DFT results

formula	symmetry	system	functional	remark	work function [eV]
Cu2SrO3	Pmmn, no. 59	(100) surface plane, 6.0 Å thick film	r2SCAN+D4	doubtful	3.95